{"formula": "V2CrGaO6", "sg": "R3", "case": "neutral native vanadium interstitial, periodic cell with 40 atoms", "xc": "r2SCAN meta-GGA", "max. displacement of host atoms [angstrom]": 0.326}
{"formula": "La2Zn2In", "sg": "P4/mbm", "case": "neutral La interstitial, 30-atom cell", "xc": "r2SCAN meta-GGA", "remark": "doubtful: the result may have an error that comes from the set-up or the analysis", "max. displacement of host atoms [angstrom]": 2.683}
{"formula": "TiVSn2S8", "sg": "C2/m", "case": "neutral native vanadium interstitial, periodic cell with 24 atoms", "xc": "r2SCAN meta-GGA", "max. displacement of host atoms [angstrom]": 0.178}
{"formula": "Na16Ba6N", "sg": "Im-3m", "case": "neutral native barium interstitial, periodic cell with 46 atoms", "xc": "r2SCAN meta-GGA", "remark": "doubtful: a label or description may not fit the structure that was computed", "max. displacement of host atoms [angstrom]": 3.746}